{"formula": "Y40O60 glass (at.%)", "case": "interstitial Ag atom (Ag_i), average over sites", "xc": "r2SCAN", "remark": "the same calculation in HSE06 failed its lab check; a learned potential made the glass", "E(+3/+2) - E_VBM [eV]": 0.31, "E(+2/+1) - E_VBM [eV]": 0.52, "E(+1/0) - E_VBM [eV]": 3.07, "E(0/-1) - E_VBM [eV]": 2.69, "E(+3/+1) - E_VBM [eV]": 0.41, "E(+1/-1) - E_VBM [eV]": 2.88}